DFT results

α-quartz SiO2 (P3_221, #154), H_i–As_Si complex, spin-polarized, total moment 1 μB at charge state +1 and 0 μB at charge state 0, not the lowest-energy structure but a metastable one at charge state +1
functional: HISS
remark: it has rearranged away from the named sites; one charge is never the lowest (negative U); this method missed its lab check
(+1/0) level relative to the valence band maximum: 2.16 eV
(+1/0) level's depth below the conduction band minimum: 6.81 eV

vacancy of Sn beside a vacancy of S in free-standing monolayer 1T-SnS2
functional: dielectric-dependent range-separated hybrid r2SCAN
remark: one charge is never the lowest in HSE06 (negative U); such values missed their lab check
(0/-1) level relative to the valence band maximum: 3.00 eV
(0/-1) level's depth below the conduction band minimum: 0.58 eV
vacuum-aligned ε(0/-1): -5.02 eV

bixbyite In2O3, Rh_In, Wyckoff 8a site, 6-fold coordinated by O, mean neighbour distance 2.18 Å
functional: G0W0 from r2SCAN + r2SCAN relaxation energies
remark: less sure for a partly filled d or f shell; the host's gap may be too narrow; a doubtful quasiparticle; not converged with the cell's size; not checked against measurements
(+1/0) level relative to the valence band maximum: 1.74 eV

HfO2 (Pca2_1, #29), C_i
functional: G0W0 from r2SCAN + r2SCAN relaxation energies
remark: a lower state may be missing; a charge may not be stable; the host's gap may be too narrow; not converged with the cell's size; not checked against measurements
(+2/+1) level relative to the valence band maximum: 3.38 eV
(+1/0) level relative to the valence band maximum: 3.39 eV

diamond cubic Si, Li_i–V_Si complex, spin state with total moment 2 μB for defect charge -1 and 1 μB for defect charge -2
functional: DD-r2SCAN
remark: the spin is unsure
(-1/-2) level relative to the valence band maximum: 1.00 eV
(-1/-2) level's depth below the conduction band minimum: 0.15 eV

OH on S's site in free-standing monolayer 1T-PtS2
functional: dielectric-dependent range-separated hybrid r2SCAN
remark: such values missed their lab check
(+1/0) level relative to the valence band maximum: 1.63 eV
(+1/0) level's depth below the conduction band minimum: 1.53 eV
vacuum-aligned ε(+1/0): -5.63 eV
(0/-1) level relative to the valence band maximum: 2.47 eV
(0/-1) level's depth below the conduction band minimum: 0.69 eV
vacuum-aligned ε(0/-1): -4.80 eV

Zn substitutional at the Sn site of freestanding single-layer 1T-SnSe2
functional: dielectric-dependent range-separated hybrid r2SCAN
remark: such values missed their lab check
(0/-2) level relative to the valence band maximum: 1.85 eV
(0/-2) level's depth below the conduction band minimum: 0.51 eV
vacuum-aligned ε(0/-2): -5.20 eV

B-Ta2O5, W_Ta
functional: HSE06
remark: spin-orbit coupling matters here, and is left out; less sure for a partly filled d or f shell; the host's gap is unsure
(+1/0) level relative to the valence band maximum: 3.68 eV
(+1/0) level's depth below the conduction band minimum: 1.08 eV

3C-SiC (F-43m), vacancy of Si, net spin 0 μB at charge 0 and 1 μB at charge -1, in a metastable form at charge -1
functional: DD-r2SCAN
remark: the spin is unsure; may be a broken-symmetry spin state
(0/-1) level relative to the valence band maximum: 1.81 eV
(0/-1) level's depth below the conduction band minimum: 0.79 eV

Nb on W's site beside N on S's site in free-standing monolayer 2H-WS2
functional: rev-vdW-DF2
remark: such values missed their lab check
(0/-1) level relative to the valence band maximum: 0.84 eV
(0/-1) level's depth below the conduction band minimum: 1.03 eV
vacuum-aligned ε(0/-1): -5.09 eV
(-1/-2) level relative to the valence band maximum: 1.89 eV
(-1/-2) level's depth below the conduction band minimum: -0.03 eV
vacuum-aligned ε(-1/-2): -4.04 eV

A-type La2O3, Zn_La
functional: HSE06
remark: r2SCAN misplaces the host's 4f levels; the host's gap may be too narrow; not checked against measurements
(+1/-1) level relative to the valence band maximum: 1.33 eV
(+1/-1) level's depth below the conduction band minimum: 3.94 eV
(-1/-3) level relative to the valence band maximum: 4.58 eV
(-1/-3) level's depth below the conduction band minimum: 0.70 eV

hexagonal MoSi2, Na_i
functional: r2SCAN with HSE06 band edges
remark: an unsure finite-size correction; the carriers may be the host's own; a lower state may be missing; this method missed its lab check
(+1/0) level relative to the valence band maximum: 0.24 eV
(+1/0) level's depth below the conduction band minimum: 0.30 eV

β-Si3N4 (P63/m), Se on N's site, on the 2c site with 3 Si neighbours at a mean 1.73 Å
functional: HSE06
remark: the host's gap may be too narrow; this method missed its lab check
(+2/+1) level relative to the valence band maximum: 0.34 eV
(+2/+1) level's depth below the conduction band minimum: 5.43 eV
(+1/-1) level relative to the valence band maximum: 3.73 eV
(+1/-1) level's depth below the conduction band minimum: 2.04 eV

sulfur adatom on free-standing single-layer 1T-ZrS2
functional: dielectric-dependent range-separated hybrid r2SCAN
remark: such values missed their lab check
(+2/0) level relative to the valence band maximum: 0.66 eV
(+2/0) level's depth below the conduction band minimum: 2.19 eV
vacuum-aligned ε(+2/0): -6.84 eV
(0/-2) level relative to the valence band maximum: 2.30 eV
(0/-2) level's depth below the conduction band minimum: 0.56 eV
vacuum-aligned ε(0/-2): -5.21 eV

N occupying the oxygen site in amorphous 3:2:1 In-Ga-Zn oxide, O position, pre-defect bond distances (Å): 1.91 (Ga), 2.17 (In), 2.21 (In), 2.24 (Zn)
functional: r2SCAN
remark: a learned potential made the glass; not checked against measurements, and a related check on crystals missed; one site in one model
(+1/-1) level relative to the valence band maximum: 0.59 eV

diamond (C), Ag_C, lowest-energy structure taken separately for each charge
functional: HSE06
remark: the spin is unsure
(+1/0) level relative to the valence band maximum: 1.45 eV
pressure dependence of the (+1/0) level above EV, d(ET − EV)/dP: 3 meV/GPa
pressure coefficient of the depth of the (+1/0) charge transition level below the conduction band edge: 2 meV/GPa